BrIn (Cmcm) / r2SCAN meta-GGA (remark: of the electrons alone, at long wavelengths) / refractive index 2.62 / double refraction 0.276
BaNd2Ti3O10 (P21/m) / HSEsol (remark: it relaxed far from the starting structure; of the electrons alone, at long wavelengths) / refractive index 2.13 / double refraction 0.0542
rock salt FLi / r²SCAN+D3 (remark: of the electrons alone, at long wavelengths) / refractive index 1.41 / double refraction 0.000 [expt.: refractive index = 1.39 (average index)]
LiMgO4P (Pnma) / PBE+D3 (remark: of the electrons alone, at long wavelengths) / refractive index 1.65 / double refraction 0.0217